Computed values

With r2SCAN, we obtain for ReBO₄ (I4₁/amd) a shear modulus of 94 GPa and a Young's modulus of 253 GPa.
With r²SCAN+rVV10, we obtain for the (100) surface of NaVCl6 (C2/c) (remark: perhaps lowered by a distortion) a surface energy of 0.17 J/m2.
Calculations on LiPdCrO₄ (lithium palladium chromium oxide) (Imma) with r²SCAN+U yield a shear modulus of 22 GPa and a Young's modulus of 59 GPa.
Calculations on BaSr₂Y₂Cu₂PtO₁₀ (Cm) with Boltzmann equation in r²SCAN+U yield a share of the lattice thermal conductivity that is tunnelling between modes at 300 K by the Boltzmann equation in r2SCAN+U of 21.32 % and a mean width of the phonons, as a share of their frequency, at 300 K by the Boltzmann equation in r2SCAN+U of 3.47 %.
Calculations on TeS₂O₈ (P1̄) with r²SCAN+rVV10 yield a bulk modulus of 24 GPa.
Calculations on K₂CuVSe₂S₂ (P1̄) with r2SCAN yield a density of 3.28 g/cm³, an energy above competing phases of 2 meV/atom and a cohesive energy of 3.78 eV/atom.
Calculations on Sr₈Zr₂Ta₁₉Fe₁₉Co₂Sb₂₁S₈ (P3m1) with r2SCAN yield a volume of 19.4 Å³/atom.
With r²SCAN with independent particles and HSE06's gap, we obtain for MgCd3Si4P8 (Cc) (gap: HSE06, wavelength: 589, thickness: 500) a spread of the onset of absorption between polarisations of 0.04 eV, an absorption coefficient at 589 nm of 0.00 per μm, a limiting solar efficiency of a film 500 nm thick of 5.8 % and an electronic permittivity by independent particles of 8.63.
Calculations on the (112) surface of PdCu3Zn4 (I4/mmm) with r2SCAN yield a surface energy of 1.46 J/m2.
Calculations on TmOCl (R3̄m) with HSE06 (remark: 4f levels left out) yield a calculated band gap of 6.01 eV.
With r2SCAN, we obtain for BeAl₂S₄ (beryllium aluminum sulfide) (Fd3̄m) a density of 2.76 g/cm³, an energy above competing phases of 22 meV/atom and a cohesive energy of 4.48 eV/atom.
With HSE06, we obtain for Hg₂Cd₂GeS₆ (Cc) a calculated least direct gap of 1.79 eV.
Calculations on a (010) slab of LiGa₆Si (lithium gallium silicide) (Imm2) with r²SCAN+rVV10 yield a work function of 4.38 eV.
Calculations on TiSnS4 (P-3m1) with r²SCAN+rVV10 yield a volume of 21.3 Å³/atom.
With r2SCAN, we obtain for ZnAl₂Si₄P₂S (R3m) an energy of formation of -0.44 eV/atom.
Calculations on NaCuO₂ (sodium copper oxide) (Pnnm) with r²SCAN+U yield a shear modulus of 39 GPa and a Young's modulus of 99 GPa.